DFT results

- zinc-blende AlP, Ge_Al: HSE (remark: a lower state may be missing; a further charge may be stable; this method missed its lab check) highest stable charge 1 e, lowest stable charge 0.00 e
- alpha-Al2O3 (space group R-3c), Mg on Al's site: r²SCAN with HSE06 band edges (remark: a further charge may be stable; this method missed its lab check) highest stable charge 0.00 e, lowest stable charge -1 e
- diamond-cubic Ge (space group Fd-3m), La on Ge's site: HSE (remark: a further charge may be stable; this method missed its lab check) highest stable charge 1 e, lowest stable charge -1 e
- zinc-blende InAs (space group F-43m, no. 216), Moᵢ: DD-RSH-CAM (remark: a lower state may be missing; a charge may not be stable; a further charge may be stable; this method missed its lab check) highest stable charge 3 e
- wurtzite ZnO (space group P6₃mc, no. 186), Cuᵢ: DD-RSH-CAM (remark: a lower state may be missing; this method missed its lab check) highest stable charge 2 e, lowest stable charge 0.00 e
- Co on Pt's site in free-standing monolayer 1T-PtSe2: dielectric-dependent range-separated hybrid r²SCAN highest stable charge 0.00 e, lowest stable charge -1 e
- trigonal Te (space group P3121), interstitial Ta: HSE (remark: a lower state may be missing; a charge may not be stable; a further charge may be stable; this method missed its lab check) highest stable charge 3 e
- tetragonal TiBaO₃, Zn_Ba: DD-RSH-CAM (remark: the perfect host is probably unstable at 0 K; the carriers may be the host's own; a charge may not be stable; a further charge may be stable) highest stable charge 4 e